[DFT (r2SCAN)] orthorhombic Co2YCaSi4 [Amm2]: volume-normalised absorption cross-section of a small spherical particle in water over 400–700 nm = 18 μm²/μm³, volume-normalised absorption cross-section of a small spherical particle in water over 700–1350 nm = 8.6 μm²/μm³
[DFT (r2SCAN)] hexagonal AgMg3 [P6_3/mmc]: volume-normalised absorption cross-section of a small spherical particle in water over 400–700 nm = 8.7 μm²/μm³, volume-normalised absorption cross-section of a small spherical particle in water over 700–1350 nm = 2.4 μm²/μm³
[DFT (r2SCAN)] orthorhombic Sr3Si5 [Fdd2]: volume-normalised absorption cross-section of a small spherical particle in water over 400–700 nm = 14 μm²/μm³, volume-normalised absorption cross-section of a small spherical particle in water over 700–1350 nm = 6.9 μm²/μm³
[DFT (r2SCAN)] rhombohedral Zn3Mg3Y2 [R3m]: volume-normalised absorption cross-section of a small spherical particle in water over 400–700 nm = 14 μm²/μm³, volume-normalised absorption cross-section of a small spherical particle in water over 700–1350 nm = 6.4 μm²/μm³
[DFT (r2SCAN)] tetragonal Ga2Co [I4/mmm]: volume-normalised absorption cross-section of a small spherical particle in water over 400–700 nm = 17 μm²/μm³, volume-normalised absorption cross-section of a small spherical particle in water over 700–1350 nm = 5.3 μm²/μm³
[DFT (r2SCAN)] rhombohedral Pd6Ca2Ge [R-3m]: volume-normalised absorption cross-section of a small spherical particle in water over 400–700 nm = 16 μm²/μm³, volume-normalised absorption cross-section of a small spherical particle in water over 700–1350 nm = 5.4 μm²/μm³
[DFT (r2SCAN)] Rb3CoAg2H9 [R-3m]: volume-normalised absorption cross-section of a small spherical particle in water over 400–700 nm = 7.2 μm²/μm³, volume-normalised absorption cross-section of a small spherical particle in water over 700–1350 nm = 6.4 μm²/μm³
[DFT (r2SCAN)] monoclinic Rh2Ca2Si [C2/c]: volume-normalised absorption cross-section of a small spherical particle in water over 400–700 nm = 18 μm²/μm³, volume-normalised absorption cross-section of a small spherical particle in water over 700–1350 nm = 5.7 μm²/μm³
[DFT (r2SCAN)] BaNiPdGe2 [I-4m2]: volume-normalised absorption cross-section of a small spherical particle in water over 400–700 nm = 26 μm²/μm³, volume-normalised absorption cross-section of a small spherical particle in water over 700–1350 nm = 6.6 μm²/μm³
[DFT (r2SCAN)] tetragonal PdNiY2C [P4/mmm]: volume-normalised absorption cross-section of a small spherical particle in water over 400–700 nm = 21 μm²/μm³, volume-normalised absorption cross-section of a small spherical particle in water over 700–1350 nm = 6.8 μm²/μm³
[DFT (r2SCAN)] cubic RhFeZrHf [F-43m]: volume-normalised absorption cross-section of a small spherical particle in water over 400–700 nm = 14 μm²/μm³, volume-normalised absorption cross-section of a small spherical particle in water over 700–1350 nm = 5.9 μm²/μm³
[DFT (r2SCAN)] hexagonal ZnPd3Mg5 [P6_3/mcm]: volume-normalised absorption cross-section of a small spherical particle in water over 400–700 nm = 22 μm²/μm³, volume-normalised absorption cross-section of a small spherical particle in water over 700–1350 nm = 2.5 μm²/μm³
[DFT (r2SCAN)] tetragonal Ni2Ca5Sb [I4/mcm]: volume-normalised absorption cross-section of a small spherical particle in water over 400–700 nm = 21 μm²/μm³, volume-normalised absorption cross-section of a small spherical particle in water over 700–1350 nm = 9.6 μm²/μm³
[DFT (r2SCAN)] orthorhombic Ga2ZnAgMg [Cmcm]: volume-normalised absorption cross-section of a small spherical particle in water over 400–700 nm = 8.4 μm²/μm³, volume-normalised absorption cross-section of a small spherical particle in water over 700–1350 nm = 1.9 μm²/μm³
[DFT (r2SCAN)] monoclinic Au3Ag2Ge [P2_1/m]: volume-normalised absorption cross-section of a small spherical particle in water over 400–700 nm = 14 μm²/μm³, volume-normalised absorption cross-section of a small spherical particle in water over 700–1350 nm = 4.0 μm²/μm³
[DFT (r2SCAN)] tetragonal AlZn3Pt4Y2 [P-4m2]: volume-normalised absorption cross-section of a small spherical particle in water over 400–700 nm = 24 μm²/μm³, volume-normalised absorption cross-section of a small spherical particle in water over 700–1350 nm = 4.7 μm²/μm³